When gaseous AlH(OH) (name: hydrido(hydroxo)aluminium) is calculated with binary-encounter-Bethe (BEB) theory on G0W0 levels//ωB97X-D3(BJ) (remark: not checked against measurements), the electron ionization (EI) cross-section peak energy is 66 eV.
When CH3* on Rh(100) (1.16 nm² cell) is calculated with r²SCAN+rVV10//rev-vdW-DF2 (remark: the surface itself rearranges; at best metastable in rev-vdW-DF2; a forced packing, past saturation), the average adsorption energy per adsorbate at a coverage of 13.8 nm⁻² (negative if bound) is -1.04 eV.
When the mean spectrum of 8 random O atoms in Ga-Zn-O in the amorphous phase (Ga:Zn at. ratio 2:1) (defect-free, quenched sample 2, 1 eV broadening, energy scale calibrated to ZnO's measured peak) is calculated with r²SCAN with half a core hole (remark: not checked against measurements; a learned potential made the glass), the oxygen K-shell absorption cross-section σ at the spectrum's only peak is 1.09 Mb.
When the gas-phase ligand exchange Ir(Me-amd)(CO)2 + AlCl3 → IrCl(CO)2 + Al(Me-amd)Cl2 (Me-amd: N,N'-dimethylacetamidinate) is calculated with transition-state theory with Eckart tunneling on ωB97M-V//ωB97X-D3(BJ) (remark: not checked against measurements; in ωB97M-V at 300 °C it's limited by collisions, so only an upper bound; overstated, as the saddle lies below the reactants; the pair may be trapped as a complex), the log10 k at 100 °C (high-pressure limit, k in cm³ molecule⁻¹ s⁻¹) is -9.7, the log10 k at 200 °C (high-pressure limit, k in cm³ molecule⁻¹ s⁻¹) is -9.7, the log10 k at 300 °C (high-pressure limit, k in cm³ molecule⁻¹ s⁻¹) is -9.7 and the log10 k at 400 °C (high-pressure limit, k in cm³ molecule⁻¹ s⁻¹) is -9.6.